First-principles data

α-cristobalite SiO2 (101) with silanol number α_OH = 4.9 nm⁻² (single silanols), N atom (in C2H8NSi; bonded to H, C and Si; accepting an H bond from O, donating an H bond to O) of the adsorbed product of the step O-SiH2(NEt2)* → O-SiH2(NHEt)* + CH2=CH2 (earlier: SiH2(NEt2)2 binds at O-H and loses NEt2 as HNEt2), θ = 0.61 nm⁻²; r2SCAN ΔSCF on r2SCAN+rVV10 geometries (remark: its lab check passed, but had no case like this; the product may have lower forms); N 1s core ionization energy (relative to the vacuum level of the surface with no adsorbate, calibrated using one experimental peak): 404.36 eV
amorphous Si3N4 bearing 4.3 NH2 groups and 4.3 NH groups per square nanometer, surface N atom (bonded to 2 H and Si, and to Zr of the adsorbate; 0.1 Å above the adsorbate-free surface's top heavy atom) beside intact adsorbed ZrCl4, θ = 0.86 nm⁻²; PBEsol ΔSCF on r2SCAN+rVV10 geometries (remark: its lab check passed, but had no case like this; one small patch, and a learned potential made the glass; the surface is metastable, as it has a lower form); N 1s core ionization energy (relative to the vacuum level of the surface with no adsorbate, calibrated using one experimental peak): 403.29 eV; N 1s chemical shift referenced to the substrate's own N 1s line: 2.13 eV